- hexagonal RuPt in P6̄m2, No. 187, -1.5% biaxial strain in the (11-20) plane: optB88-vdW mean atomic volume 14.7 Å³/atom
- TiCo2Al in P4/mmm: EAM (force field) mean atomic volume 13.9 Å³/atom
- tetragonal Mn₃PtF₈ in P4̄2m, No. 111: r2SCAN largest atomic spin magnetic moment 4.594 Bohr magnetons
- monoclinic MgCu₂SnSe₄ in C2/m, No. 12: PET-OMAD-S (machine-learned potential) (remark: doubtful: it relaxed to a cell whose proportions differ from the given one's by over 8%) bulk modulus 74 GPa
- orthorhombic WTiO₄ in Pmn2₁, No. 31, -1% biaxial strain in the (001) plane: r2SCAN electronic DOS in a window of about ±0.4 eV centered on the Fermi energy 0.396 states/eV per atom, elastic strain energy 2.180 meV per atom, average in-plane stress (tensile positive) -3.015 GPa
- rutile SnO₂: GLLB-SC calculated Eg 3.02 eV; vs experiment: band gap 3.6 eV (n-type)
- tetragonal SrLaGaO₄ in I4mm, No. 107: PET-OMAD-S+D3(BJ) (machine-learned potential) mean atomic volume 13.0 Å³/atom
- trigonal Ga₂NP in P3m1, No. 156, -1% biaxial strain in the (0001) plane: revTPSS electronic DOS in a window of about ±0.2 eV centered on the Fermi energy 0.089 states/eV per atom
- HfTiN2 in P4/mmm, on the lattice of HfZrN2: rSCAN electronic DOS in a window of about ±0.2 eV centered on the Fermi energy 0.466 states/eV per atom, mean Fermi velocity ⟨vF⟩ 6.633 10⁵ m/s
- hexagonal GdNi₅ in P6/mmm, No. 191, -1.5% uniaxial strain along [11-20]: LDA+U electronic DOS in a window of about ±0.2 eV centered on the Fermi energy 1.126 states/eV per atom, spin polarisation of the electronic states near the Fermi level 15.70 %, largest atomic spin magnetic moment 6.936 Bohr magnetons
- SnSi5C3Ge3 in P3m1: PBEsol electronic DOS in a window of about ±0.4 eV centered on the Fermi energy 0.127 states/eV per atom
- cubic Na₃CoO₃ in I4̄3m, No. 217: PBE (remark: doubtful) hole effective mass mh* harmonically averaged over directions 2.435 m_0
- trigonal Y₂SbTe₂S in P3̄m1, No. 164: PBE mean atomic volume 27.7 Å³/atom
- orthorhombic Zn₅SeTe₄ in Imm2, No. 44, +2.25% biaxial strain in the (001) plane: Stillinger-Weber (force field) elastic strain energy 6.968 meV per atom, average in-plane stress (tensile positive) 1.783 GPa
- cubic Mn₂₁B₆Pb₂ in Fm3̄m, No. 225: PBE mean atomic volume 10.7 Å³/atom
- orthorhombic Ni₂GeSi in Pmm2, No. 25: PBEsol mean atomic volume 12.1 Å³/atom
- CdPbSSe in P3m1: GLLB-SC effective mass of electrons 0.31 m_0
- trigonal W₂MoCrN₄ in P3̄m1, No. 164, -3% uniaxial strain along [0001]: r²SCAN+rVV10 (remark: doubtful: the average over energy may be far from the value at the Fermi level itself, and can even change the other way) electronic DOS in a window of about ±0.2 eV centered on the Fermi energy 0.428 states/eV per atom
- monoclinic Hf₅NbC₆ in C2/m, No. 12, -1% biaxial strain in the (001) plane: PBEsol calculated Eg 0.00 eV
- trigonal Si₂CGe in P3m1, No. 156: PET-OMAD-S (machine-learned potential) mean atomic volume 15.0 Å³/atom
- tetragonal Bi₂O₂S in I4/mmm, No. 139: PBE+D3(BJ) bulk modulus 89 GPa
- B2 NiAl in Pm3̄m, No. 221: RPBE calculated Eg 0.00 eV; vs experiment: band gap 0 eV (CsCl structure, metallic, no gap)
- tetragonal Sn₂Pd in I4/mmm, No. 139: optB88-vdW electronic DOS in a window of about ±0.2 eV centered on the Fermi energy 0.542 states/eV per atom, mean Fermi velocity ⟨vF⟩ 7.850 10⁵ m/s
- ZnSn₅O₆, two-dimensional (2D) nanosheet: PBE0@PBE (remark: doubtful) ionisation energy 6.15 eV